Simulation summary

Task: estimate the HSE result for SbTeAt [P3m1].
Answer: calculated band-gap energy 1.00 eV

Task: estimate the HSE result for Rb$_{2}$SmPuTe$_{4}$ [P2/m] (remark: 4f levels left out).
Answer: calculated band-gap energy 1.92 eV

Q: What does r²SCAN give for PbCd2HfO6 [R3]?
A: The calculated band-gap energy is 1.81 eV.

Q: What does r²SCAN+U give for NaCuRhCl$_{6}$ [C2/c]?
A: The calculated band-gap energy is 0.73 eV.

Q: What does HSE give for VP2O7 [P-1]?
A: The calculated band-gap energy is 2.91 eV.

Task: estimate the r²SCAN result for Sr$_{2}$Pt$_{3}$AuSb$_{4}$ [P$\bar{4}$m2].
Answer: calculated band-gap energy 0.00 eV

Q: What does HSE give for ScTe$_{3}$ [Cmcm]?
A: The calculated band-gap energy is 0.00 eV.

Task: estimate the HSE result for RbYW$_{2}$O$_{8}$ [C2/c].
Answer: calculated band-gap energy 5.15 eV

Q: What does r²SCAN give for La$_{8}$MgCo$_{4}$ [C2/m]?
A: The calculated band-gap energy is 0.00 eV.

Q: What does HSE give for Ag3RhBr2F6 [C2/m]?
A: The calculated band-gap energy is 0.00 eV.

Q: What does HSE give for SrMn$_{3}$(P$_{2}$O$_{7}$)$_{2}$ [P2$_{1}$/c]?
A: The calculated band-gap energy is 5.22 eV.

Q: What does r²SCAN give for Co$_{2}$NiPt [Pmm2]?
A: The calculated band-gap energy is 0.00 eV.

Q: What does HSE give for Co3Ta2S8 [Pbam]?
A: The calculated band-gap energy is 0.00 eV.

Task: estimate the r²SCAN+U result for Nd$_{2}$Cu$_{2}$O$_{5}$ [Pbam] (remark: 4f levels left out).
Answer: calculated band-gap energy 1.65 eV

Task: estimate the HSE result for BaNiRuO6 [C2].
Answer: calculated band-gap energy 1.29 eV

Q: What does HSE give for C$_{13}$H$_{9}$ClOS [P2$_{1}$]?
A: The calculated band-gap energy is 2.88 eV.